First-principles data

Task: estimate the DFT (LDA) result for a Te_{Ti}⁰ center in MoTiS2Te2 (#187) (24-atom simulation cell).
Answer: density of states within about 0.4 eV of the Fermi energy 0.476 states/eV per atom, net spin magnetic moment per cell 0.000 μ_B and maximum spin magnetic moment on a single atom 0.000 μ_B

Q: What does hybrid DFT (HSE06) give for an InRh2Zr2(100) slab (#127) (film thickness 11.2 Å) (remark: doubtful: it includes the strain energy of another functional's geometry)?
A: The surface energy σ is 1.74 J/m2.